First-principles data

Within HSE06, as a correction to r2SCAN, a (110)-oriented surface of Ca2V2O7 (calcium pyrovanadate) in C2/m (against: GaN) is found to have an ionization energy I from DFT-HSE06 of 7.97 eV and an EA (HSE06) of 3.06 eV.

A (100)-oriented surface of Ni7O8 in Fm-3m was studied in HSE06, as a correction to r2SCAN+U+rVV10, where its ionization energy I from DFT-HSE06 equals 6.40 eV and its hybrid-functional (HSE06) electron affinity at the most stable facet equals 3.92 eV.

Within HSE06, as a correction to r2SCAN+rVV10, the (010) surface of ZnBeSi2N4 in Pc (against: InP) is found to have an ionization energy I from DFT-HSE06 of 7.20 eV and an EA (HSE06) of 1.27 eV.

Within HSE06, as a correction to r2SCAN+rVV10, the (11-20) surface of HgGa4As4S in R3m is found to have an ionization energy I from DFT-HSE06 of 5.41 eV and a hybrid-functional (HSE06) electron affinity at the most stable facet of 4.12 eV.